According to r²SCAN, C substituting for N (site 1 of 5) in Cr2TiW2N5 (space group P3m1) (1 in 20) (remark: doubtful: it includes the strain energy of another functional's geometry) has a substitutional energy of -1.1 eV.
According to PET-OMat-S (machine-learned potential), a Pb-for-Bi substitution (Pb_Bi) in KBiO2 (space group C2/c) (1 in 8) has a substitutional energy of 1.2 eV.
According to GGA-PBEsol, a Zn-for-In substitution (Zn_In) in InPS2Se2 (space group P1) (1 in 6) has a substitutional energy of 0.8 eV.
According to MS-B86bl, a Sr-for-Mg substitution (Sr_Mg) (4-fold site) in Mg3Nb6O11 (space group P-3m1) (1 in 6) (remark: doubtful: it includes the strain energy of another functional's geometry) has a substitutional energy of 0.6 eV.
At the SevenNet-0 (machine-learned potential) level, a Ni-for-Pd substitution (Ni_Pd) (site 3 of 3) in Pd5Au2Cu (space group Pbam) (1 in 20) shows a substitutional energy of 0.3 eV.
At the GGA-PBEsol level, K substituting for Ba in Ba2MgUO6 (space group Fm-3m) (1 in 8) shows a substitutional energy of 4.1 eV.
At the r2SCAN+rVV10 level, a Sb-for-P substitution (Sb_P) (3-fold site) in BaP3 (space group C2/m) (1 in 24) shows a substitutional energy of 0.7 eV.
According to PBEsol+D3(BJ), Bi substituting for P in RbK2P (space group Fm-3m) (1 in 8) has a substitutional energy of -0.4 eV.
According to r²SCAN, Se substituting for As (site 4 of 7) in In8PAs7 (space group Cm) (1 in 21) (remark: doubtful) has a substitutional energy of 0.0 eV.
At the HSE06 level, a Mg-for-In substitution (Mg_In) (4-fold site) in Ni3In7 (space group Im-3m) (1 in 28) shows a substitutional energy of 0.0 eV.
According to GGA-PBEsol, an I-for-Cl substitution (I_Cl) (site 1 of 2) in Ag2PbSnCl6 (space group R3) (1 in 24) has a substitutional energy of 0.6 eV.
According to MACE-MPA-0 (machine-learned potential), a Sb-for-As substitution (Sb_As) (site 1 of 2) in Sc8GeAs5 (space group I-4) (1 in 10) has a substitutional energy of 1.0 eV.
According to r²SCAN, Ta substituting for Ti in TiWCoPt (space group Pmmm) (1 in 8) has a substitutional energy of 0.3 eV.
According to LDA, S substituting for Si in C40 CrSi2 (space group P6222) (1 in 18) (remark: doubtful: it includes the strain energy of another functional's geometry) has a substitutional energy of 2.1 eV.
At the r²SCAN level, Ta substituting for Sc in LaSc2In3 (space group P4/mmm) (1 in 8) shows a substitutional energy of 2.4 eV.
At the rVV10 level, a Sc-for-Zr substitution (Sc_Zr) in Zr2Sn2PtS10 (space group P-3m1) (1 in 6) shows a substitutional energy of 0.3 eV.
According to PET-OMat-S (machine-learned potential), an In-for-Si substitution (In_Si) (site 6 of 6) in Ge4Si3 (space group Imm2) (1 in 12) has a substitutional energy of 0.8 eV.
At the r²SCAN level, a Lu-for-Y substitution (Lu_Y) in YSc2Pd4Zn (space group R-3m) (1 in 4) shows a substitutional energy of -0.1 eV.
According to PBEsol+D3, a Sb-for-As substitution (Sb_As) in Ga4N2PAs (space group Amm2) (1 in 6) (remark: doubtful: it includes the strain energy of another functional's geometry) has a substitutional energy of 1.4 eV.
According to r²SCAN, a Co-for-Cr substitution (Co_Cr) (12-fold site) in LaCrOSe2 (space group C2/m) (1 in 6) (remark: doubtful: it includes the strain energy of another functional's geometry) has a substitutional energy of 2.3 eV.
According to optB86b-vdW, a Br-for-Se substitution (Br_Se) in rock-salt SnSe (space group Fm-3m) (1 in 16) (remark: doubtful: it includes the strain energy of another functional's geometry) has a substitutional energy of 0.3 eV.
At the SG4 level, an I-for-Te substitution (I_Te) in Cu3NiTe4 (space group P-43m) (1 in 16) (remark: doubtful: it includes the strain energy of another functional's geometry) shows a substitutional energy of -0.1 eV.
According to GGA-PBEsol, a P-for-Se substitution (P_Se) (site 1 of 3) in a sheet of Hf2PtS3Se3 (1 in 9) has a substitutional energy of 1.6 eV.
According to r2SCAN+D3(BJ), Sn substituting for Ga (next to 4 P) in In5Ga2P5As2 (space group Cm) (1 in 6) (remark: doubtful) has a substitutional energy of 1.1 eV.